DFT results

clean Ta-terminated θ-TaN(0001), ordered monolayer of the thiol C6H6S (R-SH → RS* + ½ H2, R = phenyl), grafting density 3.36 molecules/nm², 1 per simulation cell | rev-vdW-DF2 (remark: not checked against measurements; the uncoated surface has a lower, rebuilt form; a ring has leant over, and binds through its carbons) | ΔE_rxn per molecule (vs uncoated surface + gas, negative if favourable) -4.00 eV | grafting energy per unit area from the vapour onto the ungrafted surface (negative = favourable) -13.5 eV/nm²
fluorine substituting for oxygen in amorphous indium zinc oxide with In:Zn = 1:5 | r2SCAN (remark: a learned potential made the glass; not checked against measurements; the sites that gave a value needn't be typical; some of the neutral vacancies are shallow in r2SCAN, and may ionise in a larger cell) | standard deviation over sites of the Fermi level, counted upwards from the conduction band minimum, at which the ion takes two electrons and parts into a neutral O vacancy and a distant ion (charge +1) 0.23 eV
amorphous indium gallium zinc oxide with an atomic ratio of In:Ga:Zn = 2:1:3, O atom (bonded to 1 In and 2 Ga; 2.88 Å from the defect) at an O vacancy holding one H (charge +1; as H on metal; the missing O was bonded to 1 Ga and 3 Zn; nearest metals Zn at 1.8 Å, Zn at 2.0 Å, Zn at 2.3 Å, Ga at 2.9 Å and Zn at 3.4 Å) | r2SCAN (remark: such values missed their lab check; a learned potential made the glass) | ¹⁷O C_Q 5.52 MHz | quadrupolar asymmetry 0.42
A-type lanthanum sesquioxide, Cr incorporated on the La sublattice, total magnetization (μB): 3 for q = 0, 4 for q = -1 | r2SCAN (remark: one vibration describes it poorly; such values missed their lab check) | mean number of phonons emitted (Huang–Rhys factor) on relaxing in charge state 0 from the charge -1 geometry 42 | effective phonon energy at charge 0, 0/-1 configuration coordinate 35 meV | mean number of phonons emitted (Huang–Rhys factor) on relaxing in charge state -1 from the charge 0 geometry 58 | effective phonon energy at charge -1, 0/-1 configuration coordinate 24 meV
interstitial H near the interface of SiO2 on relaxed Si0.25Ge0.75(001), within amorphous SiO₂, 1.5 Å off interface 2, attached to 1 O in charge state q = +1, to 1 Si in charge state q = -1 | HSE06 (remark: one site in one model; its depth differs with its charge) | net spin magnetic moment in charge state -1 0.00 Bohr magnetons | d_min of the H atom (bond to Si, q = -1) 1.485 Å | intrinsic atomic orbital (IAO) partial charge of H in charge state -1 -0.20 e
dissociation of Si₂Cl₆* into SiCl₂SiCl₃* and Cl* on the Si-terminated TaSi₂(101̄2) surface precovered with 11.8 Si atoms/nm², surface cell area 1.53 nm² | harmonic transition-state theory on RPBE//rev-vdW-DF2 (remark: may be too fast, as any rise to the separated fragments isn't counted) | log10 γ at 300 °C, γ = reaction probability per gas-surface collision -19.0
clean (111) surface of platinum, O atom (in CO; bonded to C) of the adsorbed product of the step CoCp(CO)2 → Co(C5H5)(CO)* + CO*, surface concentration Γ = 0.94 nm⁻² | r2SCAN ΔSCF on r2SCAN+rVV10 geometries (remark: not checked against measurements; not fully relaxed in its magnetic state; the product may have lower forms) | ΔEB(O 1s) + Φ(adsorbate-free surface), relative to gaseous (C5H5)Co(CO)2, O bonded to C -2.21 eV | initial-state part of the O 1s shift (relative to O bonded to C in gaseous CoCp(CO)2, after adding the adsorbate-free surface's work function) 0.54 eV | final-state (screening) part of the O 1s shift (relative to O bonded to C in gaseous CoCp(CO)2, after adding the adsorbate-free surface's work function) -2.75 eV
BAs (boron monoarsenide) [F4̄3m, no. 216], He interstitial at the (111) CTB, ortho-twin, in the 0 charge state | r2SCAN (VASP) | QTAIM charge of He at the energetically most favorable site in the fault -0.1 e | closest helium–boron contact at the energetically preferred site inside the fault 2.226 Å | helium Bader net charge away from the fault (bulk-like site) -0.1 e | shortest nearest-neighbour distance d(He–B) at a site remote from the fault 2.113 Å | relaxation volume Ω_rel in the bulk-like region distant from the fault 4.7 Å³
TiC(100)-supported Al_5 cluster (bare support), lowest-energy structure found, unreacted with the surface | PBEsol (remark: the same calculation in r2SCAN+rVV10 missed its lab check; a larger cell may hold a lower, longer shape) | energy gain per atom on clustering of isolated adatoms (positive if clustering is favorable) 0.88 eV | dissociation energy for loss of one atom as an isolated adatom 0.76 eV | energy per metal atom referenced to the bulk phase of the metal 0.03 eV | mean adsorption energy per atom relative to free atoms (positive = exothermic) 3.78 eV | fragmentation energy into adsorbed clusters of 3 and 2 atoms 2.39 eV
amorphous In-Ga mixed oxide with a molar In-to-Ga ratio of 1:5, O atom (neighbours Ga at 1.84 Å (which has 4 O), Ga at 1.85 Å (5 O), Ga at 1.95 Å (5 O)), non-defective cell, melt-quench realization 2, spectrum broadened by 1 eV, photon energies calibrated using the experimental ZnO peak | LAK with a full core hole on r2SCAN geometries (remark: not checked against measurements; a learned potential made the glass) | absolute height of the 1st of 3 peaks in the oxygen K-edge absorption spectrum 1.30 Mb | cross section at the 2nd of 3 maxima in the O K-edge NEXAFS 0.86 Mb | O K-edge XANES peak cross-section (peak 3 of 3) 0.47 Mb
amorphous indium gallium zinc oxide with an atomic ratio of In:Ga:Zn = 3:2:1, O atom (bonded to 1 In, 1 Ga and 1 Zn at 1.85 to 2.08 Å), defect-free, melt-quenched sample 7 | r2SCAN with semicore states (remark: such values missed their lab check; a learned potential made the glass) | ¹⁷O C_Q 5.83 MHz
Co at the (21-31) twin boundary in hcp Ru, substituting for Ru, 3.21 solute atoms per nm² | PBEsol + Landauer transport (remark: the same calculation in r2SCAN missed its lab check on pure metals' clean boundaries; what a magnetic solute adds depends strongly on the functional; the functionals differ on the solute's moment; may not be converged; its magnetic state is unsure) | impurity-induced excess boundary resistance (resistance × area) -0.001 fΩ m² | area-normalized resistance 0.766 fΩ m² | mean probability of electron backscattering at the interface 53.6 % | conductance per area from the Landauer formula 0.6995 ×10¹⁵ S/m²
CH₃N(CH₂)CH₂CH₂N(CH₃)CH₃_ad on the CoAl(110) facet terminated by both Al and Co and already bearing I adatoms at an areal density of 2.2 nm⁻², surface cell area 0.91 nm² | rev-vdW-DF2 | d(C_ads–Co_surf), shortest 2.09 Å | d(C_ads–Al_surf), shortest 2.41 Å | d(H_ads–Co_surf), shortest 1.70 Å | d(N_ads–Al_surf), shortest 2.12 Å | r_max(C–H), adsorbate-internal bonds 1.18 Å | r_max(C–N), adsorbate-internal bonds 1.52 Å
uncoated beta-Ga₂O₃(010), ordered monolayer of the sulfonic acid C4H10O3S (R-SO3H → RSO3* + H*, R = butyl, H* on a surface anion), grafting density 1.46 molecules/nm², 1 per simulation cell | rev-vdW-DF2 (remark: not checked against measurements; the uncoated surface has a lower, rebuilt form) | ΔE_rxn per molecule (vs uncoated surface + gas, negative if favourable) -3.66 eV | grafting energy per unit area from the vapour onto the ungrafted surface (negative = favourable) -5.3 eV/nm²
gaseous PtOCl2(CO)2 | r2SCAN-D4//ωB97X-D3(BJ) (remark: the singlet is spin-contaminated, so the true gap may be twice this; a species has a lower, rearranged form; strong spin-orbit coupling is left out) | singlet energy relative to the triplet 8.7 kJ mol⁻¹
reactant complex of the gas-phase ligand exchange Cu(P(CH3)3)Cp + AlCl3 → Cu(P(CH3)3)Cl + AlCpCl2, spin multiplicity 1 | ωB97X-D3(BJ) | ΔS(298 K, 1 bar) relative to separated reactants -163.6 J/(mol K) | Hirshfeld group charge Q of the atoms originating from the first reactant 0.43 e
bixbyite diindium trioxide [Ia3̄, no. 206], Re incorporated on the In sublattice, 6-coordinate In site, mean In–O bond length 2.18 Å, spin-only moments 2 μB (charge +2) and 3 μB (charge +1), charge +2 in a higher-lying local minimum | HISS (remark: the host also self-traps holes; such values missed their lab check) | free-to-bound emission linewidth at 0 K (hole capture in charge state +1) 0.52 eV
the reaction CCCHCHCC* → CHCHCC* + C2* on Si/Ti-terminated Ti5Si3(0001) | harmonic transition-state theory on rev-vdW-DF2 (remark: this method missed its lab check on barriers; the program warned about an electronic state) | log10 k_fwd (s⁻¹) at 200 °C 1.8 | log10 k_fwd (s⁻¹) at 300 °C 3.8 | log10 k_fwd (s⁻¹) at 400 °C 5.2
Si (elemental silicon), interstitial Mg atom, charge +1, spin 1/2, about Td symmetry, nucleus: Si with 4 Si at 2.36 Å, 4.73 Å from the atom with the most spin, mean of 4 alike | PBEsol on HSE06 geometries (remark: probably depends on the cell's size; sensitive to the k-mesh) | site spin magnetisation (Voronoi-cell integration) 0.005 electrons
aqueous reaction Si(NH₂)₂(OH)-NHSiH₃ + F⁻ (Si–N cleavage, SiN_x cluster model), 4 extra explicit H2O, [etchant] = 1 M, associative pathway | LC-ωPBE-D3(BJ)/SMD//B3LYP-D4 (remark: this method missed its lab check; in ωB97M-V/SMD it lies below a neighboring minimum, so is no barrier from that side) | ΔG‡ for Si-N cleavage with H transfer via TS3 measured from the separated reactants at 25 °C 58.9 kJ mol⁻¹
amorphous In-Ga-Zn oxide (In:Ga:Zn = 2:3:1), In atom (bonded to 6 O; 3.48 Å from the defect) at an O vacancy holding two H (charge 0; as two H on metals; the missing O was bonded to 1 In and 2 Ga; nearest metals Ga at 2.0 Å, In at 2.1 Å, Ga at 2.5 Å, In at 3.0 Å and Ga at 3.4 Å) | r2SCAN (remark: not checked against measurements; a learned potential made the glass; with the core hole its sign may differ) | initial-state contribution to the In 1s binding energy shift from the average over In atoms in the defect-free film 0.21 eV | initial-state In 1s core-level binding energy shift relative to the same atom in the defect-free structure 0.12 eV
Hf₀.₅Zr₀.₅O₂:(Ga,P) in the polar Pca2₁ phase, on 6.25% and 6.25% of cation sites respectively, at zero stress, single quasirandom Hf₁₄Zr₁₄Ga₂P₂O₆₄ supercell without domain walls, tensor axes: 1 long axis, 3 along P (P = 0 in fluorite) | r2SCAN (remark: not checked against measurements; functionals disagree widely) | 33 component of the piezoelectric strain tensor d -0.3 pm/V | d33,f (clamped film, along c) -4.15 pm/V
HfAl₂O₅ (amorphous), reaction Hf-O + H2 → Hf-H + H-O of one molecule with one Hf-O bond, representative Hf–O bond of 2 Å, attacked Hf 7-coordinated by O, leaving O bonded to 1 Al and 2 Hf at 103° and 121° to the bond, reactant complex with the molecule alongside | r2SCAN+rVV10 (remark: a learned potential made the glass) | net Bader charge of the hafnium atom under attack 2.61 e | leaving O Bader charge -1.42 e | QTAIM charge of the molecule's attacking H atom -0.02 e | AIM charge on the hydrogen atom being transferred -0.02 e
Ga adatom on single-layer 1T-HfS₂ | PBEsol (remark: the same calculation in r2SCAN+rVV10 missed its lab check on barriers) | lowest hopping diffusion barrier 0.170 eV
alpha-quartz silicon(IV) oxide, complex formed by S incorporated on the O sublattice and Zr incorporated on the Si sublattice, μ_tot(q = +3) = 1 μB, μ_tot(q = +2) = 0 μB, q = +2 in a metastable atomic configuration | r2SCAN (remark: it has rearranged away from the named sites; an unsure charge correction; one vibration describes it poorly; such barriers missed their lab check, and real ones can be far lower) | ΔEb for hole capture, q = +2 (classical, from potential energy curves along the configuration coordinate) 0.57 eV
substitutional F at the O site in amorphous InGaZnO₄ quenched at 3 K/ps, on a threefold-coordinated O site with In neighbors at 2.06, 2.09 and 2.10 Å in the pristine host | HSE06 (relaxed in HSE06) (remark: a learned potential made the glass; not checked against measurements; one site in one model) | Fermi level, counted upwards from the conduction band minimum, at which the ion takes two electrons and parts into a neutral O vacancy and a distant ion (charge +1) 0.41 eV
RuSi (ruthenium monosilicide) [Pm3̄m, no. 221], Co diffusion by exchange with a vacancy, occupying the Si lattice site, associated with a missing Si atom | optB86b-vdW on r2SCAN geometries (remark: not checked against measurements; a structure wasn't relaxed in its final electronic state; activation energies built on it missed their lab check) | migration barrier in all three dimensions 3.03 eV | highest transition-state energy among the impurity hops, referenced to the ground-state impurity–vacancy complex 3.03 eV
first-order saddle point on the gas-phase protolysis pathway from RuCl₃F + HF to RuCl₂F₂ + HCl, quintet path | ωB97X-D3(BJ) | magnitude of the imaginary vibrational frequency 698 cm-1 | Hirshfeld group charge Q of the atoms originating from the first reactant 0.07 e | total spin population on the atoms of the first reactant 3.94
gaseous Rh(Me-amd)(SiH3)2(CO)2, Me-amd: N,N'-dimethylacetamidinate | ωB97X-D3(BJ) | molecular dipole moment 4.46 D
F⁻-mediated splitting of Ga(OH)F(H₂O)-NHGa(OH)₂(H₂O) (GaN model cluster) at its Ga–N bond under aqueous conditions, 3 additional explicit waters, etchant concentration 1 mol/L, via initial coordination of the entering group to the metal | r2SCAN-D4/SMD//B3LYP-D4 (remark: this method missed its lab check; the change with temperature is unreliable; the metal has fewer neighbors than in many solids, so may react far more easily than its film; the metal may hold too few waters; ωB97M-V's barriers on metals are below measured ones; forms with a further bridge, which can be much lower, were left out) | log10 of the per-bond transition state theory rate in s⁻¹ at 80 °C in 1 M etchant 5.2
clean (110) surface of molybdenum, band of the Mo-C stretch of CH bonded to two C and Mo (mixed with the symmetric Mo-C stretch of CH bonded to two C and two Mo; one mode per cell) at the reacting site after the step C5H5* → C5H4* + H* (earlier: Cp is adsorbed alone), cell area 1.1 nm² | rev-vdW-DF2 (remark: the product may have lower forms) | avg. bond length (stretching bonds) 2.339 Å
gas-phase reaction WBr₅ + PH₃ → W(PH₂)Br₄ + HBr | transition-state theory with Eckart tunneling on PBE0-D3(BJ)//ωB97X-D3(BJ) (remark: the same calculation in ωB97M-V missed its lab check on rates; strong spin-orbit coupling is left out) | base-10 logarithm of the limiting high-pressure rate constant k∞ in cm³ molecule⁻¹ s⁻¹ at 100 °C -21.3 | base-10 logarithm of the limiting high-pressure rate constant k∞ in cm³ molecule⁻¹ s⁻¹ at 200 °C -19.8 | base-10 logarithm of the limiting high-pressure rate constant k∞ in cm³ molecule⁻¹ s⁻¹ at 300 °C -18.7 | base-10 logarithm of the limiting high-pressure rate constant k∞ in cm³ molecule⁻¹ s⁻¹ at 400 °C -18.0